DFT results

Y3GaN (space group R-3m); r²SCAN+rVV10; density of states within about 0.4 eV of the Fermi level 0.360 states/eV per atom
Sr-Ca compound Sr11Ca (space group P4/mmm, no. 123), neutral Sr_i center, supercell of 24 atoms; PBEsol; density of states within about 0.4 eV of the Fermi level 1.319 states/eV per atom
Ga2Al4N3As3 (space group P3m1, no. 156); SCAN; density of states within about 0.4 eV of the Fermi level 0.068 states/eV per atom
iridium boride Ir3B2 (space group Fdd2, no. 43); PBEsol; density of states within about 0.4 eV of the Fermi level 0.580 states/eV per atom
NbWS3Te (space group Pmm2, no. 25), Ga_W center (10-fold site), 1-in-4 replacement; rVV10; density of states within about 0.4 eV of the Fermi level 0.341 states/eV per atom
Zr4InTe8 (space group R-3m); BEEF-vdW; density of states within about 0.4 eV of the Fermi level 0.436 states/eV per atom
Pd-Au-In compound Pd4AuIn3 (space group P4/mmm, no. 123), neutral V_In center (site 3 of 3), supercell of 32 atoms; HSE12; density of states within about 0.4 eV of the Fermi level 0.294 states/eV per atom
Ca-Zn-Sn compound Ca6Zn5Sn (space group Immm, no. 71); PBEsol; density of states within about 0.4 eV of the Fermi level 0.561 states/eV per atom
Ba5Rh2Au (space group Fmmm); HSE06; density of states within about 0.4 eV of the Fermi level 0.527 states/eV per atom
Cr3Ge (space group Pm-3n); r²SCAN+rVV10; density of states within about 0.4 eV of the Fermi level 0.709 states/eV per atom
Ti-Nb-Al compound TiNb3Al12 (space group Im-3m, no. 229); LDA; density of states within about 0.4 eV of the Fermi level 0.574 states/eV per atom
Cr-Ni compound CrNi3 (space group P63/mmc, no. 194), neutral V_Cr center, supercell of 24 atoms; PBEsol; density of states within about 0.4 eV of the Fermi level 1.294 states/eV per atom; spin polarisation near the Fermi level 7.96 %; net spin moment of the cell 2.353 μB; largest spin moment on one atom 1.348 μB
LaCu2GeSi (space group I4mm); PBEsol; density of states within about 0.4 eV of the Fermi level 0.282 states/eV per atom
Ca-Cu-Zn compound Ca3Cu7Zn2 (space group R-3m, no. 166); LDA; density of states within about 0.4 eV of the Fermi level 0.469 states/eV per atom
scandium zirconium silicide ScZrSi (space group P4/nmm, no. 129), neutral V_Si center, supercell of 24 atoms; vdW-DF2; density of states within about 0.4 eV of the Fermi level 0.923 states/eV per atom
Co2AlGe (space group Fm-3m), neutral Al-on-Co antisite, 32-atom cell; BEEF-vdW; density of states within about 0.4 eV of the Fermi level 0.447 states/eV per atom; spin polarisation near the Fermi level 3.05 %; largest spin moment on one atom 0.704 μB